DFT results

NiPo2 (space group P-3m1, no. 164) was studied in r²SCAN+rVV10, for the best-conducting or the mean polarisation, where its energy of the lowest plasmon for the best-conducting or the mean polarisation equals 17.35 eV. Within linear response in PBEsol, TaV2Os (space group Fm-3m, no. 225) is found to have an electron-phonon coupling λ of 0.20. Within r²SCAN+rVV10, CaGeN (space group P4/nmm, no. 129) is found to have a spin polarisation of the current, negative for the minority spin of 0.0 %. Within r²SCAN+rVV10, for the best-conducting or the mean polarisation, CsSn5 (space group P6/mmm, no. 191) is found to have an energy of the lowest plasmon for the best-conducting or the mean polarisation of 10.49 eV. B19 MoRh was studied in r2SCAN, where its reflectance at 58.4 nm by TDDFT equals 32.1 %, its reflectance at 30.4 nm by TDDFT equals 3.33 %, its depth of absorption at 58.4 nm by TDDFT equals 4.4 nm and its depth of absorption at 30.4 nm by TDDFT equals 6.5 nm. Within PBEsol+DMFT at 600 K, RaAgO2 (space group P4/mmm) (double counting: following, kelvin: 600) is found to have a magnetic ions' share of the states at the poorer edge of the gap by DMFT, taken as 0 if there is no gap or a wide band sets it of 0.0 %. Within r2SCAN, Nd2Hf2O7 pyrochlore (temperature: 300) is found to have a lattice thermal conductivity in its best direction at 300 K by the Boltzmann equation in r2SCAN of 1.70 W/(m K), a mean lattice thermal conductivity with one isotope of each element at 300 K by the Boltzmann equation in r2SCAN of 1.71 W/(m K), a share of the heat-carrying phonons' scattering that is by four-phonon collisions at 300 K by the Boltzmann equation in r2SCAN of 18 % and a free path beyond which half of the heat is carried at 300 K by the Boltzmann equation in r2SCAN of 10.6 nm. Ta2O3(C2O4)2 (space group Cmmm) was studied in r²SCAN+D4, where its calculated least direct gap equals 2.65 eV.